Computed values

In2O3 (indium oxide) [P-3m1] | HSE06@PBE | calculated E_g^dir 1.883 eV [experiment: In2O3 (Ia-3): band gap = 2.6 eV]